First-principles data

Compound  Space group  Case  Theory  Remark  Result
anatase TiO2 with 3 B for Ti and 1 interstitial B in 12 formula units  -  lowest arrangement found, stress-free, space group P1, the ideal anatase cell's axes a ≤ b  PBEsol  the same calculation in r2SCAN+rVV10 missed its lab check  ω_soft (E ∥ a) 420 cm^-1; frequency of the soft mode polarized along b 179 cm^-1; soft-mode frequency along the c axis 333 cm^-1; proportion of the ionic dielectric response along a arising from the soft phonon 0.10; fractional soft-mode contribution to ε_ion along b 0.08; relative weight of the soft mode in the phonon part of the permittivity (E ∥ c) 0.11
the gas-phase protolysis W(OH)Cl5 + H2O → W(OH)2Cl4 + HCl  -  -  ωB97M-V//ωB97X-D3(BJ)  -  Eckart tunneling coefficient of the highest-lying transition state at 100 °C 1.5; Eckart tunneling coefficient of the highest-lying transition state at 200 °C 1.3; Eckart tunneling coefficient of the highest-lying transition state at 300 °C 1.2; Eckart tunneling coefficient of the highest-lying transition state at 400 °C 1.1
(111) face of silicon with one OH grafted onto each outermost silicon atom  -  band of the O-H stretch of hydrogen-bonded OH bonded to Si (one mode per cell) at the reacting site after the step O-H* + HfCl4 → O-HfCl3* + HCl, supercell cross-section 1.2 nm²  rev-vdW-DF2  not checked against measurements; an idealized termination; the product may have lower forms  infrared intensity per cell for polarization perpendicular to the surface 96 km/mol
gaseous Mo(CO)3(py)  -  name: tricarbonyl(pyridine)molybdenum  ωB97M-V//ωB97X-D3(BJ)  not checked against measurements  adiabatic ionization energy 6.55 eV
amorphous In-Ga oxide (In:Ga = 2:1)  -  In atom (bonded to 6 O at 2.11 to 2.26 Å), defect-free, quenched sample 3  r2SCAN  such values missed their lab check, which had only other elements; a learned potential made the glass  ¹¹⁵In quadrupolar coupling constant C_Q 149 MHz; EFG asymmetry parameter η 0.73
α-aluminum(III) oxide  R-3c  germanium–vacancy complex (Ge_Al–Va_O), net spin moment: 0 μB for charge +3, 1 μB for charge +2, metastable defect configuration for charge +3  r2SCAN  one charge is never the lowest (negative U); the pair isn't bound at some charges; such values missed their lab check  energy released on relaxing charge state +3 from the equilibrium geometry of charge state +2 to its own 1.55 eV; HR factor, q = +3, starting at the q = +2 geometry 35; effective phonon frequency ħΩ for charge state +3 in the +3/+2 configuration coordinate diagram 37 meV; energy released on relaxing charge state +2 from the equilibrium geometry of charge state +3 to its own 1.69 eV; HR factor, q = +2, starting at the q = +3 geometry 38; effective phonon frequency ħΩ for charge state +2 in the +3/+2 configuration coordinate diagram 38 meV
zincblende cadmium monosulfide  F-43m  tellurium replacing sulfur (Te_S)  DD-RSH-CAM  -  (2+/0) level relative to the valence band maximum 0.37 eV; (2+/0) level's depth below the conduction band minimum 2.31 eV
fluorinated wurtzite ZnO(10-10), with 11.9 F per nm²  -  ligand transfer F* + SiF2Cl2 → Cl* + SiF3Cl, which hands Cl to a top Zn atom (originally bonded to 4 F and 1 O), 1.34 nm² cell  transition-state theory on rev-vdW-DF2//r2SCAN+rVV10  r2SCAN+rVV10 missed its lab check on barriers; the surface is metastable, as it has a lower form  log10 of the rate in s⁻¹ at which a free site reacts over the barrier with the gas at 1 Torr, 150 °C -1.9; log10 of the rate in s⁻¹ at which a free site reacts over the barrier with the gas at 1 Torr, 250 °C -1.4; log10 of the rate in s⁻¹ at which a free site reacts over the barrier with the gas at 1 Torr, 350 °C -1.1; log10 of the surface reaction rate constant in s⁻¹ at 150 °C, from the adsorbed state 6.2; log10 of the surface reaction rate constant in s⁻¹ at 250 °C, from the adsorbed state 7.3; log10 of the surface reaction rate constant in s⁻¹ at 350 °C, from the adsorbed state 8.0
O interstitial close to the Ge(001)/HfO2 interface  -  1.1 Å into the Ge from interface 1, the upper (001) face of Ge against HfO2, bonded to 2 Ge at charge +2, bonded to 1 Ge + 1 Hf at charge -2  HISS  one site in one model; one charge is only metastable; includes a wider rearrangement of the stack; its rebonding leaves an atom further out short of a bond; not converged with the cell's size; its depth differs with its charge; the same calculation in HSE06 missed its lab check  E_t − E_v (0/-1), Ge 2.05 eV; E_t − E_v (0/-2), Ge 1.36 eV
bare Ru(0001)  -  ordered monolayer of the phosphonic acid C6H6F9O3P (R-PO(OH)2 → RPO3H* + ½ H2, R = 1H,1H,2H,2H-perfluorohexyl), 2.27 molecules per nm², 1 per cell  optB88-vdW on rev-vdW-DF2 geometries  not checked against measurements; noisy by about 0.05 eV  bare-substrate work function 5.32 eV
gaseous GeCl4(py)  -  name: tetrachloro(pyridine)germanium  G0W0@ωB97X-D3(BJ)//ωB97X-D3(BJ)  not checked against measurements  ionization energy of occupied level 19, counted from the highest, degenerate levels grouped 21.4 eV; ionization energy of occupied level 20, counted from the highest, degenerate levels grouped 24.1 eV; ionization energy of occupied level 21, counted from the highest, degenerate levels grouped 25.0 eV; ionization energy of occupied level 22, counted from the highest, degenerate levels grouped 25.0 eV; ionization energy of occupied level 23, counted from the highest, degenerate levels grouped 25.1 eV; ionization energy of occupied level 24, counted from the highest, degenerate levels grouped 26.0 eV
GaAlAs2 (P-4m2) with Te on 6.25% of the As sites (1.4×10²¹ cm⁻³)  -  ordered alloy, periodic array of neutral dopants, at the undoped r2SCAN lattice, no spin-orbit coupling  LAK on r2SCAN geometries  not checked against measurements  host-core-aligned shift of the valence band maximum (VBM) with doping -0.092 eV; spectral weight retained by the valence band edge 99 %; tellurium character of the valence band edge 5.8 %; host-core-aligned shift of the conduction band minimum (CBM) with doping -0.073 eV; Bloch spectral weight of the CB edge 99 %; tellurium character of the conduction band edge 3.3 %
Si0.5Ge0.5(100)-(2×1) with one H on each dimer atom, then H replaced by F at 4.9 per nm²  -  recoil ejection of SiF2 from the surface, individual trajectory after a 5.502 eV surface-normal kick toward the vacuum on SiF2 as a whole, linked to the slab by 2 Si–Si bonds, its Si located 3.01 Å below the uppermost atom, 1.22 nm² cell at 0 K  r2SCAN molecular dynamics  -  surface-normal KE of SiF2 at 13.3 fs 4.68 eV; surface-normal KE of SiF2 at 28.3 fs 3.05 eV; surface-normal KE of SiF2 at 47.8 fs 1.42 eV; surface-normal KE of SiF2 at 89.8 fs 0.09 eV; surface-normal KE of SiF2 at 269.8 fs 0.06 eV; surface-normal KE of SiF2 at 383.8 fs 0.07 eV
w-AlN with 6.25% Zr and 2.08% compensating vacancies on the cation sublattice  -  (0001)-oriented film at +1% biaxial strain, single Al44Zr3N48 special quasirandom structure  r2SCAN+rVV10  -  mean atomic charge of N from Bader analysis -2.44 e
the aqueous oxidation of the Si-C bond of Si(OSiH3)(OH)2-CH3 (a cluster model of a low-k organosilicate) by peracetic acid  -  3 further explicit waters, etchant at 1 mol/L, multistep oxidation  ωB97M-V/SMD//B3LYP-D4  this method missed its lab check; B3LYP-D4 and ωB97M-V disagree, so the saddle may be misplaced; probably too high, as this functional overestimates saddles with a long O-O bond  contribution of the gas-phase electronic energy to Δ‡G at T = 25 °C 92.8 kJ/mol; implicit-solvent correction to the activation free energy at 25 °C 4.7 kJ/mol; zero-point component ΔE_ZPE of the Gibbs activation energy at 25 °C 7.0 kJ/mol; thermal enthalpy contribution to ΔG‡ at 25 °C -2.2 kJ/mol; -TΔS term in the Gibbs free energy barrier at 25 °C 59.1 kJ/mol
ruthenium monosilicide (RuSi)  Pm-3m  palladium diffusion by exchange with a vacancy, substituting for Ru, as a complex with a vacant Ru site  r2SCAN  not checked against measurements; may not be converged with the cell's size  binding energy of the solute–vacancy pair (positive values mean binding) 0.40 eV
reaction Mo(C6H6)2* → Mo(cyclo[CCHCHCHCHCH])(C6H6)* + H* on Mo(110)  -  -  harmonic transition-state theory on optB88-vdW//rev-vdW-DF2  the same calculation in rev-vdW-DF2 missed its lab check on barriers; an adsorbate's ring lies on the surface, and has nearly left its metal  log₁₀(k_−1/s⁻¹), reverse step, per site with θ = 1 for each reacting adsorbate, T = 300 °C -22.5
Cu on Ga's site near the interface of amorphous Al2O3 on amorphous InGa3Zn2O8  -  0.4 Å into the amorphous InGa3Zn2O8 from interface 1, at a site bonded to 4 O  HSE06  one site in one model; a metastable level; the glass itself may hold the carrier; includes a wider rearrangement of the stack  Fermi level above the amorphous InGa3Zn2O8 VBM at which charge states +1 and 0 have equal formation energy 0.78 eV; depth of the (+1/0) defect level below the conduction band edge of amorphous InGa3Zn2O8 2.08 eV; Fermi level above the amorphous Al2O3 VBM at which charge states +1 and 0 have equal formation energy 0.52 eV; depth of the (+1/0) defect level below the conduction band edge of amorphous Al2O3 4.91 eV
amorphous-phase As2Se3  -  one triplet O2 molecule, at the bottleneck of one simulation cell, centered 2.22 Å from the nearest atom of the unperturbed glass, shortest guest–host contact O···As 2.83 Å  r2SCAN+rVV10  not checked against measurements; a learned potential made the glass; the search can miss sites where the gas takes an electron or reacts; what the saddle joins is unconfirmed; one of the path's saddles is unconfirmed, so the barrier may be too low; the top is approximate, as no saddle converged  E_a for permeation (highest transition state on the easiest route through the glass vs. the free gas) 0.57 eV; percolation barrier for diffusion through the glass, measured from the deepest site 0.77 eV; ZPE-corrected minus uncorrected permeation barrier 0.02 eV
Al(CH3)2F* dissociation into Al(CH3)F* and CH3* on the Al/Co-terminated CoAl(110) surface  -  -  optB88-vdW//rev-vdW-DF2  this method puts whole depositions too far uphill  reaction energy relative to isolated adsorbed species, without coadsorbate interactions -0.62 eV
reaction Cu(CH3)* + H* → Cu* + CH4* on Al/Cu-terminated θ-CuAl2(101)  -  -  harmonic transition-state theory on RPBE//rev-vdW-DF2  -  log10 of the forward rate coefficient in s⁻¹ per surface site at 200 °C, for unit coverages of the reactants 2.1; log10 of the forward rate coefficient in s⁻¹ per surface site at 300 °C, for unit coverages of the reactants 4.2; log10 of the forward rate coefficient in s⁻¹ per surface site at 400 °C, for unit coverages of the reactants 5.6; log₁₀(k_−1/s⁻¹), reverse step, per site with θ = 1 for each reacting adsorbate, T = 300 °C -3.9
α-quartz germanium(IV) oxide  P3_121  hafnium–vacancy complex (Hf_Ge–Va_Ge), charge -1, spin 1/2, about C1 symmetry, nucleus: O with 1 O at 1.31 Å and 1 Ge at 1.85 Å, 1.31 Å from the atom with the most spin  HSE06  -  oxygen-17 hyperfine interaction tensor eigenvalue closest to zero 22.9 MHz; intermediate-magnitude principal value of the ¹⁷O hyperfine tensor 29.7 MHz; largest-magnitude principal value of the ¹⁷O hyperfine tensor -144 MHz; core-polarisation term of the isotropic ¹⁷O HFCC 45.8 MHz
Hf-site Nb near the a-HfO2/a-SiO2 interface  -  0.2 Å into the amorphous HfO2 from interface 2, at a site bonded to 7 O, Fermi level at the VBM of amorphous HfO2, against bcc Nb and hcp Hf  r2SCAN  one site in one model; not converged with the cell's size; not checked against measurements  formation energy for a defect charge of -1 6.69 eV; formation energy for a defect charge of -2 10.48 eV
a-InZnO (In:Zn = 1:3)  -  In atom (with a share of the trapped electrons; neighbours O at 2.15, 2.15, 2.23 and 2.34 Å; nearest metal Zn at 2.70 Å; 2.08 Å from the defect) at an O vacancy (charge 0; the missing O was bonded to 2 In and 1 Zn; nearest metals Zn at 1.2 Å, In at 1.9 Å, In at 2.1 Å, Zn at 3.2 Å and Zn at 3.4 Å)  r2SCAN  not checked against measurements; a learned potential made the glass; with the core hole its sign may differ  In 1s binding energy shift in the initial-state approximation, relative to the In mean in the pristine film 0.48 eV; initial-state contribution to the In 1s binding energy shift, referenced to the same atom with no defect present 0.30 eV